Simulation summary

| formula | space group | functional | result |
|---|---|---|---|
| monoclinic FeWS2Se2 | C2/m | rVV10 | enthalpy of formation -0.35 eV/atom |
| TiCoAl$_{2}$ | #123 | TPSS | N(E) within ~0.2 eV of E$_{F}$ 0.742 states/eV per atom; mean carrier speed at the Fermi energy 3.212 10⁵ m/s |